DFT results

Calculations on the MoFe₂Al(110) surface in Fm-3m (film 10.2 angstroms in thickness) with PBEsol+SOC (remark: not the ground state) yield a mean density of states in a window of roughly ±0.2 eV centred on EF of 0.757 states/eV per atom, a maximum local spin moment of 0.720 Bohr magnetons and a largest single-atom μ_orb (magnitude) of 0.029 Bohr magnetons.

With r²SCAN, we obtain for Ca₂Ir₂GaSi in P4mm an a of 4.199 Å and a lattice constant c of 6.932 Å.

With PET-OMAD-S (machine-learned potential), we obtain for a neutral Al monovacancy (4-fold site) in LaAl₄ in I4/mmm (supercell of 25 atoms, under lanthanum-rich conditions) a defect formation energy of -0.31 eV.

Calculations on MgAlGaGeN₄ in Ima2 with mBJ yield a median photon energy hν for optical transitions of 9.001 eV.